r2SCAN+D3(BJ) predicts that C20H18 (C2) has a m_e* of 3.02 m_e.
SevenNet-0 (machine-learned potential) predicts that ordered W0.25Mo0.75N (C2/m) (under uniaxial strain of -1% in the [001] direction) has a V/N of 10.2 Å³/atom.
SevenNet-l3i5 (machine-learned potential) predicts that Sr2LaTaO6 (R-3) has an elastic stiffness c44 of 39.26 GPa, a Voigt-Reuss-Hill Poisson ratio ν_VRH of 0.323, a longitudinal acoustic velocity (polycrystalline average) of 5.307 km/s, a v_t (polycrystal) of 2.713 km/s and a Θ_D (elastic) of 362.3 K.
r2SCAN gives CsMg3CdP3 (Pmm2) a calculated electronic band gap of 1.66 eV.